We ran HSE on the Pd_{i} defect in zircon-type HfSiO4 and found that its d_min(Pd–Si), q = -4 is 2.31 Å.